First-principles data

crystal  space group  case  theory  remark  result
Si3H8 adsorbed on Si-terminated TaSi2(10-12) precovered with 15.7 F per nm²  -  in-plane cell area 1.53 nm²  rev-vdW-DF2  the surface itself rearranges; the layer rearranges into a lower form than its reference; an adsorbed state may be short-lived; it may split as it lands; the layer has a lower arrangement that the search missed; the search may have missed a lower arrangement of the layer; may include a further rebuilding of the surface  net atoms-in-molecules (AIM) charge of the adsorbate 0.13 e; work function shift upon adsorption -0.39 eV; highest adsorbate normal-mode frequency (harmonic approximation) 2192 cm^-1
diamond cubic silicon  -  platinum–carbon defect pair (Pt_Si–C_i), overall spin moment 0 μB when the defect charge is 0, 1 μB when it is -1, metastable arrangement when it is 0  DFT (r2SCAN)  the same atoms are lower as another defect; a lower electronic state was found; the carrier changes its orbital on the way; such barriers missed their lab check, and real ones can be far lower  nonradiative electron capture barrier in the Marcus approximation, charge state 0 before capture 0.04 eV
Al7ScN8  Cm, monoclinic  interstitial tantalum (Ta_i), ordered alloy, chemical potentials referenced to the elemental phases  hybrid DFT (HSE06)  a lower state may be missing; a hybrid suits this metal reservoir poorly; not checked against measurements  formation energy (charge -1, Fermi level at VBM) 13.42 eV; formation energy (charge -3, Fermi level at VBM) 23.88 eV
TaN  Fm-3m  free-standing 0.66 nm thick (100) film, 3 atomic layers  DFT (r2SCAN)  -  separation of atomic planes 1 and 2 from the top after relaxation 2.220 Å; separation of atomic planes 2 and 3 from the top after relaxation 2.220 Å